When WS3 [P6/mmm] is calculated with PBEsol, the mass density is 4.263 g/cc, the average nearest-neighbour interatomic distance is 2.323 angstrom, the cell parameter a is 9.028 angstrom, the cell parameter along the c axis is 4.637 angstrom and the mean distance d_avg of the 2 nearest atoms from the S site is 2.325 angstrom.

We ran PBEsol on Pb2SSe [R-3m] (pressurized to 1.5 GPa) and found that its average volume per atom is 26 Å3/atom.